Bi3 Sb1 Te6 (Cm), sheet, 2L by PBE+D3 (remark: doubtful) → electron affinity (EA) 4.46 eV
(001)-oriented wolframite-type ScTaO4 surface, d_slab = 10.2 Å by DFT-PBEsol → electron affinity (EA) 3.45 eV
(001)-oriented Nb1 O4 Y1 surface (P2/c), d_slab = 7.9 Å by DFT-PBE → electron affinity (EA) 3.67 eV
(11-20)-oriented As2 B1 Ga2 Sb1 surface (P3m1), d_slab = 9.7 Å by DFT-PBEsol → electron affinity (EA) 4.27 eV
(110)-oriented Cu4 O1 Se1 surface (P-43m), d_slab = 6.6 Å by PBEsol+D3 → electron affinity (EA) 4.35 eV
Al5InN6 (P31m), (10-10) surface, 4.8 Å film by DFT-PBE → electron affinity (EA) 3.92 eV
ordered GeSe0.5S0.5, sheet by DFT (LDA) → electron affinity (EA) 3.52 eV
(100)-oriented Ga1 Se1 Te1 Tl1 surface (P4/mbm), d_slab = 4.2 Å by PW91 → electron affinity (EA) 4.36 eV
Hg1 O4 S1 (Pmn21), sheet, 1-layer slab by r²SCAN+rVV10 → electron affinity (EA) 4.82 eV
(100)-oriented ordered Sn0.5Si0.5O2 surface (P-421m), d_slab = 8.9 Å by DFT-PBEsol → electron affinity (EA) 5.67 eV
(10-10)-oriented Ga1 In1 S3 surface (R32), d_slab = 3.7 Å by HSE06@PBE → electron affinity (EA) 4.12 eV
rhombohedral Bi2Se3 (R-3m), sheet, 1-layer slab by HSE06@PBE → electron affinity (EA) 4.82 eV
(100)-oriented orthorhombic MgGeN2 surface (Pna21), d_slab = 11.0 Å by PW91 → electron affinity (EA) 3.23 eV
(010)-oriented Cd3 S1 Se2 surface (Imm2), d_slab = 6.4 Å by DFT-r2SCAN → electron affinity (EA) 3.95 eV
(11-20)-oriented ordered Ga0.5In0.5Sb surface (P3m1), d_slab = 6.6 Å by DFT (LDA) → electron affinity (EA) 4.67 eV
(110)-oriented chalcopyrite AgGaS2 surface (I-42d), d_slab = 4.1 Å by DFT-PBE → electron affinity (EA) 3.90 eV
(110)-oriented 3C-SiC surface (F-43m), slab thickness 4.6 Å, H-passivated by DFT-PBEsol → electron affinity (EA) 2.68 eV
(11-20)-oriented ordered MgS0.5Se0.5 surface (R3m), d_slab = 10.3 Å by DFT-HSE06 → electron affinity (EA) 3.03 eV
(100)-oriented Bi1 Li1 Se1 Te1 surface (Pmn21), d_slab = 4.5 Å by SCAN → electron affinity (EA) 3.66 eV
Ga3AlP3As (R3m), (11-20) surface, 3.9 Å film by SCAN → electron affinity (EA) 3.74 eV
As1 Mn2 P1 S6 (Cm), sheet, 1-layer slab by PBE+D2 (remark: doubtful) → electron affinity (EA) 4.63 eV
Al4P3As (Cm), (010) surface, 7.8 Å film by DFT-HSE06 → electron affinity (EA) 4.13 eV
(11-20)-oriented Cl2 Cs1 I1 surface (R-3m), d_slab = 12.0 Å by HSE06@PBE → electron affinity (EA) 3.22 eV
Pb1 S2 Se2 Sn3, sheet by DFT (LDA) (remark: doubtful) → electron affinity (EA) 3.26 eV
(100)-oriented ordered Mg0.2Hg0.8S surface (I-4m2), d_slab = 8.3 Å by DFT-PBEsol → electron affinity (EA) 4.74 eV
(100)-oriented As1 B3 Sb2 surface (Imm2), d_slab = 7.2 Å by DFT-PBEsol → electron affinity (EA) 4.70 eV
(100)-oriented Bi1 Cl2 Cu1 S1 surface (Cmcm), d_slab = 4.0 Å by r²SCAN+D3(BJ) → electron affinity (EA) 4.37 eV
(110)-oriented rock-salt RbBr surface, d_slab = 7.4 Å by PBE0@PBE → electron affinity (EA) 1.20 eV
Al3P2As (P3m1), (11-20) surface, 3.9 Å film by PBE+D3(BJ) → electron affinity (EA) 3.76 eV
(001)-oriented ordered Si0.5Ge0.5 surface (Pmma), slab thickness 22.0 Å, H-passivated by PBE+rVV10L → electron affinity (EA) 3.88 eV
(11-20)-oriented Al3 As4 B1 surface (R3m), d_slab = 3.8 Å by DFT-PBE → electron affinity (EA) 3.66 eV
(11-20)-oriented As1 B2 Sb1 surface (P3m1), d_slab = 7.1 Å by PBEsol+D3(BJ) → electron affinity (EA) 4.18 eV